Calculated properties

Cu migration by the vacancy mechanism in TaSi2 (space group P6222) (on Si's site, paired with a vacancy of Si) was studied in optB86b-vdW on r2SCAN geometries (remark: not checked against measurements; activation energies built on it missed their lab check), where its migration barrier (in all three dimensions) equals 0.98 eV and its top of the highest hop in which the guest moves (above the lowest guest-vacancy pair) equals 1.00 eV.
Si surface vacancy on C49 HfSi₂(021) (Si-terminated) (top atoms shifted to the lowest form found in the cut's own cell) was studied in DFT (PBEsol) (remark: the same calculation in r2SCAN missed its lab check on pure metals' adatoms; a lower path may exist), where its migration barrier (across [100]) equals 2.02 eV and its activation energy of diffusion, formation plus migration (across [100], stoichiometric crystal at 300 °C) equals 2.84 eV.
Within hybrid DFT (HSE06), Al migration by the vacancy mechanism in zinc-blende GaAs (space group F-43m) (path: the lowest for long-range travel, on Ga's site, paired with a vacancy of Ga, charge -3) is found to have a migration barrier of 2.02 eV.
Within DFT (PBEsol), intergranular diffusion of Al_i along the (112)[11̄0] symmetric tilt CSL boundary (Σ = 3) in the CsCl-type phase of RhAl (remark: not checked against measurements) is found to have a migration barrier (along [1-10]) of 0.54 eV.